Computed values

Task: estimate the r2SCAN+rVV10 result for the reaction [C4H11O3Si]* + Ru(tmm)(CO)3 → [C4H11O3Si]Ru(tmm)(CO)2* + CO (Ru(tmm)(CO)3 = tricarbonyl(trimethylenemethane)ruthenium) at a full inhibitor layer of butyltrihydroxysilane (bound by Si(nBu)(OH)3 + NH2* → SiC4H11O3* + NH3; 3.4 per nm²), less one molecule per cell, on amorphous Si3N4 with 4.3 NH2 and 4.3 NH per nm² (1.16 nm² cell) (remark: one patch of a glass that a learned potential made; the reference layer relaxed to a lower form; the slab has a lower form).
Answer: transition-state Bader charge of the reacting O atom -1.46 e, transition-state Bader charge of the reacting Ru atom 0.89 e and transition-state Bader charge of the reacting C atom 1.14 e

Q: What does DFT-r2SCAN give for the V_Zr–H complex in ZrSi2 (Cmcm, no. 63) (H adjacent to 1 Si and 1 Zr) (remark: not checked against measurements; it has a very soft mode at the vacancy, so its vibrations are rough)?
A: The Eb of interstitial H to the vacancy (with ZPE, Eb > 0 for attraction) is 0.51 eV.

Q: What does ωB97M-V//ωB97X-D3(BJ) give for gaseous MnH(CO)5 (name: pentacarbonylhydridomanganese) (remark: not checked against measurements; the double hybrid and the other functionals disagree)?
A: The vertical ionisation energy (VIE) is 8.67 eV.

Q: What does PBEsol ΔSCF on r2SCAN+rVV10 geometries give for a C atom (in C5H13O2Si; bonded to 2 H, C and Si) of the adsorbed product of the step O-H* + Si(nPr)(OMe)3 → O-Si(nPr)(OMe)2* + MeOH on hydroxylated m-HfO2(-111) with terminal and bridging OH coverages of 2.3 and 2.3 nm⁻² (coverage = 0.76/nm2) (remark: its lab check passed, but had no case like this; the product may have lower forms)?
A: The C 1s core-electron binding energy (CEBE) from the adsorbate-free substrate's vacuum level on a scale anchored to one measured line is 288.90 eV.

Task: estimate the RPBE ΔSCF on r2SCAN+rVV10 geometries result for a surface Si atom (bonded to 4 Ni and Si, and to S of the adsorbate; level with the adsorbate-free surface's top heavy atom) beside reacted EtSH (split into C2H5S (on Si) and H (on Si)) on pristine (010) facet of Pnma NiSi (smallest lattice constant b) (coverage = 0.89/nm2) (remark: its lab check passed, but had no case like this; the thin slab distorts; the surface is metastable, as it has a lower form; other products may be lower).
Answer: Si 2p3/2 XPS peak position on a Fermi-referenced binding-energy scale calibrated with one measured line 99.64 eV and silicon 2p3/2 core-electron binding energy shift (ΔCEBE) from the same level in the substrate -0.03 eV

Task: estimate the optB88-vdW on rev-vdW-DF2 geometries result for an ordered monolayer of the thiol C12H10S (R-SH → RS* + ½ H2, R = biphenyl-4-yl) on bare (100) surface of TiN (remark: not checked against measurements; a small difference, which magnifies errors).
Answer: ΔE per added molecule (3.20 → 3.74 molecules/nm², ΔE < 0 favorable) -1.3 eV and ΔE per added molecule (3.74 → 4.48 molecules/nm², ΔE < 0 favorable) -1.1 eV

Task: estimate the DFT-r2SCAN result for an O atom (bonded to 3 In and 1 Zn; 3.58 Å from the defect) at an O vacancy holding one H (charge -1; as H on metal; the missing O was bonded to 3 In and 1 Zn; nearest metals Zn at 1.7 Å, In at 2.1 Å, In at 2.4 Å, In at 2.5 Å and In at 3.5 Å) in amorphous In-Ga-Zn oxide (In:Ga:Zn = 3:1:2) (remark: not checked against measurements; a learned potential made the glass; it may ionize in a larger cell; metals trap two of the electrons, and in HSE06 such forms are almost never as stable as charge +1; without the cell's charged background, about 0.2 eV higher per unit of positive charge; with the core hole its sign may differ).
Answer: initial-state oxygen 1s core-electron binding energy minus its mean value in the film without defects -0.11 eV and initial-state O 1s core-level binding energy shift relative to the same atom in the defect-free structure -0.14 eV

Task: estimate the r2SCAN ΔSCF result for an In atom (with a share of the trapped electrons; neighbours O at 2.13, 2.14, 2.18 and 2.19 Å; nearest metal Ga at 2.66 Å; 2.27 Å from the defect) at an O vacancy holding one H (charge -1; as H on metal; the missing O was bonded to 1 In and 2 Ga; nearest metals Ga at 1.6 Å, Ga at 1.8 Å, In at 2.3 Å, Zn at 3.2 Å and Zn at 3.2 Å) in a-InGaZnO4 (low density, 4.75 g/cc) (remark: not checked against measurements; a learned potential made the glass; metals trap two of the electrons, and in HSE06 such forms are almost never as stable as charge +1; without the cell's charged background, about 0.2 eV higher per unit of positive charge).
Answer: In 3d XPS binding energy shift vs. the mean over In atoms in the defect-free film -0.13 eV

Q: What does DD-PBE0 on HSE06 geometries give for the B_Ga-N_i associate in wurtzite GaN (P63mc, no. 186) (charge +2, spin 1/2, about Cs symmetry, nucleus: N with 1 B at 1.46 Å and 3 Ga at 1.94 to 2.07 Å, 2.41 Å from the atom with the most spin)?
A: The isotropic hyperfine parameter A_iso of ¹⁴N is 5.93 MHz, the dipolar hyperfine coupling T of ¹⁴N (A∥ = A_iso + 2T) is 1.35 MHz, the ¹⁴N nuclear quadrupole coupling constant is -1.21 MHz and the spin-up minus spin-down electron count in the atom's Voronoi cell is 0.022 electrons.

Task: estimate the r2SCAN on r2SCAN+rVV10 geometries result for an O atom (bonded to C, and to Al of the surface; one of 2 alike) of intact adsorbed W(CO)6 on clean (110) surface of NiAl (coverage = 1.08/nm2) (remark: at best metastable, as a reacted form is lower).
Answer: ground-state q_Bader(O) -1.31 e, q_Bader(O) with the core hole (hole charge included) -0.85 e and number of electrons gained by the adsorbate on core-hole formation from Bader analysis, which overestimates the charge transfer 0.93

Task: estimate the optB88-vdW//rev-vdW-DF2 result for the reaction MoF6* → MoF5* + F* on Si-terminated tetragonal MoSi2(112) precovered with 9.7 F per nm² (1.24 nm² cell) (remark: the same calculation in rev-vdW-DF2 missed its lab check on clean surfaces' barriers; the barrier may be too high, as the path starts above the reactants' lowest state; the surface itself rearranges; the layer rearranges into a higher form than its reference, and a lower one may exist; may include a further rebuilding of the surface; the clean surface's value is doubtful).
Answer: ΔΔE_TS (covered − clean, each vs. gas phase) 1.53 eV

Task: estimate the HSE06 ΔSCF on r2SCAN+rVV10 geometries result for an O atom (in C3H9O3Si; bonded to O and Si; accepting an H bond from O) of the adsorbed product of the step O-SiMe3* + O3 → O-SiMe2(OOOMe)* (earlier: SiMe3(NMe2) binds at O-H and loses NMe2 as HNMe2) on hydroxylated α-cristobalite SiO2(101) (single silanols, 4.9 OH/nm²) (coverage = 0.61/nm2) (remark: not checked against measurements; the product may have lower forms; less sure, as electrons probably drifted into a level that the hole pulls down).
Answer: BE(O 1s) − BE(O 1s, O bonded to O in O3 gas) -2.63 eV